At the B2GP-PLYP-D3(BJ)//ωB97X-D3(BJ) level, the reaction CH2ClBr(g) → CH2Br(g) + Cl(g) (remark: not checked against measurements) shows a 0 K bond dissociation energy of 3.29 eV.

At the CCSD(T)//ωB97X-D3(BJ) level, the gas-phase dissociation AlMe3(NHMe2) → AlMe2(NHMe2) + CH3 (remark: not checked against measurements) shows a 0 K bond dissociation energy of 3.67 eV.

According to PBE0-D3(BJ)//ωB97X-D3(BJ), the gas-phase dissociation InH2I → InH2 + I (remark: not checked against measurements) has a 0 K bond dissociation energy of 3.06 eV.

At the PBE0-D3(BJ)//ωB97X-D3(BJ) level, the reaction RhClBr2(g) → RhBr2(g) + Cl(g) (remark: not checked against measurements; a ground state's spin is unsure) shows a 0 K bond dissociation energy of 2.14 eV.

According to r2SCAN-D4//ωB97X-D3(BJ), the gas-phase dissociation PH2(NHMe) → PH(NHMe) + H (remark: not checked against measurements) has a 0 K bond dissociation energy of 3.04 eV.

At the PBE0-D3(BJ)//ωB97X-D3(BJ) level, the gas-phase dissociation InMe3(NMe3) → InMe3 + NMe3 (remark: not checked against measurements) shows a 0 K bond dissociation energy of 0.77 eV.

At the PBE0-D3(BJ)//ωB97X-D3(BJ) level, the gas-phase dissociation Zn(NHtBu) → Zn + NHtBu (remark: not checked against measurements) shows a 0 K bond dissociation energy of 0.77 eV.

According to B2GP-PLYP-D3(BJ)//ωB97X-D3(BJ), the reaction BrNO(g) → NBr(g) + O(g) (remark: not checked against measurements) has a 0 K bond dissociation energy of 5.39 eV.

At the B2GP-PLYP-D3(BJ)//ωB97X-D3(BJ) level, vapor-phase Mg(NH2) splitting into one magnesium atom and NH2 (remark: not checked against measurements) shows a 0 K bond dissociation energy of 1.94 eV.

At the B2GP-PLYP-D3(BJ)//ωB97X-D3(BJ) level, the gas-phase dissociation GaMe(OSiH3) → Ga(OSiH3) + CH3 (remark: not checked against measurements) shows a 0 K bond dissociation energy of 0.75 eV.

At the ωB97M-V//ωB97X-D3(BJ) level, the Mo(C2H4)(CO) + CO dissociation channel of the isolated Mo(C2H4)(CO)2 molecule (remark: not checked against measurements; a ground state's spin is unsure) shows a 0 K bond dissociation energy of 1.94 eV.

At the B2GP-PLYP-D3(BJ)//ωB97X-D3(BJ) level, the gas-phase dissociation Nb(NtBu)(NEt2)2 → Nb(NEt2)2 + NtBu (remark: not checked against measurements) shows a 0 K bond dissociation energy of 5.74 eV.

According to ωB97M-V//ωB97X-D3(BJ), the Fe(CO)3 + C2H4 dissociation channel of the isolated Fe(C2H4)(CO)3 molecule (remark: not checked against measurements; a ground state's spin is unsure) has a 0 K bond dissociation energy of 1.12 eV.

According to PBE0-D3(BJ)//ωB97X-D3(BJ), the gas-phase dissociation AsHEt → AsH + C2H5 (remark: not checked against measurements) has a 0 K bond dissociation energy of 2.37 eV.

At the ωB97M-V//ωB97X-D3(BJ) level, the gas-phase dissociation SiH3(SiMe3) → SiH2(SiMe3) + H (remark: not checked against measurements) shows a 0 K bond dissociation energy of 3.77 eV.

According to ωB97M-V//ωB97X-D3(BJ), the reaction WOS2(g) → WOS(g) + S(g) (remark: not checked against measurements; a ground state's spin is unsure; spin-contaminated) has a 0 K bond dissociation energy of 4.52 eV.

According to PBE0-D3(BJ)//ωB97X-D3(BJ), the gas-phase dissociation Mo(PF3)3 → Mo(PF3)2 + PF3 (remark: not checked against measurements; a ground state's spin is unsure) has a 0 K bond dissociation energy of 2.72 eV.

According to r2SCAN-D4//ωB97X-D3(BJ), the gas-phase dissociation SeCl(SMe) → Se(SMe) + Cl (remark: not checked against measurements) has a 0 K bond dissociation energy of 2.37 eV.

According to r2SCAN-D4//ωB97X-D3(BJ), the gas-phase dissociation BCl2(NMe3) → BCl(NMe3) + Cl (remark: not checked against measurements) has a 0 K bond dissociation energy of 4.68 eV.

According to ωB97M-V//ωB97X-D3(BJ), the splitting of HfBr(g) into atomic hafnium and atomic bromine (remark: not checked against measurements; includes a large, rough spin-orbit shift; an atom's spin-orbit lowering may be too small) has a 0 K bond dissociation energy of 4.26 eV.

According to B2GP-PLYP-D3(BJ)//ωB97X-D3(BJ), the AlH3 + NH3 dissociation channel of the isolated AlH3(NH3) molecule (remark: not checked against measurements) has a 0 K bond dissociation energy of 1.11 eV.

According to r2SCAN-D4//ωB97X-D3(BJ), the reaction CHClBrI(g) → CHBrI(g) + Cl(g) (remark: not checked against measurements) has a 0 K bond dissociation energy of 2.98 eV.

According to PBE0-D3(BJ)//ωB97X-D3(BJ), the gas-phase dissociation SiF4(NMe3) → SiF4 + NMe3 (remark: not checked against measurements) has a 0 K bond dissociation energy of 0.48 eV.

According to PBE0-D3(BJ)//ωB97X-D3(BJ), the gas-phase dissociation Ti(SiH3)(OMe)3 → Ti(SiH3)(OMe)2 + OCH3 (remark: not checked against measurements) has a 0 K bond dissociation energy of 4.19 eV.